First-principles data

When a W atom occupying an As lattice site (W<sub>As</sub>) in Cd<sub>3</sub>As<sub>2</sub>O<sub>8</sub> [P2<sub>1</sub>/c, no. 14] (site multiplicity 4, Wyckoff letter e, coordinates 0.39 0.09 0.19) is calculated with HSE, the (0/+) donor level above the valence band is 3.47 eV and the donor ionization energy (0/+) is 0.04 eV.